VN (vanadium(III) nitride) (P-6m2, no. 187), cadmium diffusion via vacancies, on the V sublattice, in a pair with one V vacancy / r2SCAN (remark: a structure wasn't relaxed in its final electronic state) / QTAIM (Bader) net atomic charge of Cd at the saddle point: 0.98 e / magnetic moment of Cd at the transition state: 0.01 Bohr magnetons / saddle-point relaxation volume: 8.9 Å^3 / shortest Cd-N interatomic distance at the saddle point: 2.17 Å / shortest Cd-V interatomic distance at the saddle point: 2.64 Å
HfC (hafnium(IV) carbide) (Fm-3m, no. 225), added Cd atom, kick-out configuration on an C site / r2SCAN / QTAIM atomic charge q(Cd): -0.41 e / local magnetic moment on Cd: 0 Bohr magnetons / relaxation volume: 23.8 Å^3 / shortest cadmium-carbon distance: 2.26 Å / shortest cadmium-hafnium distance: 2.56 Å
CdTe (cadmium(II) telluride), antisite cadmium on the tellurium sublattice (Cd_Te), defect charge of 0 / r2SCAN / net atomic charge from Bader analysis for one Cd atom 1.0 Å from the center of the defect: 0.38 e / net atomic charge from Bader analysis for one Cd atom 1.9 Å from the center of the defect: 0.06 e / net atomic charge from Bader analysis for one Cd atom 3.0 Å from the center of the defect: 0.40 e / net atomic charge from Bader analysis for one Te atom 3.2 Å from the center of the defect: -0.60 e / average net Bader charge of 2 tellurium atoms at a distance of 3.4 Å from the defect centre: -0.60 e / average net Bader charge of 2 cadmium atoms at a distance of 4.1 Å from the defect centre: 0.47 e